First-principles data

V_O near the a-SiO$_2$/a-InGaZnO$_4$ interface, model 2, 5.5 Å into the amorphous InGaZnO4 from interface 2, at a site bonded to 3 Ga + 1 In | r²SCAN (remark: one site in one model; shallow levels aren't counted; a lower structure may be missing) | stable charge state across the a-InGaZnO$_4$ band gap 2 e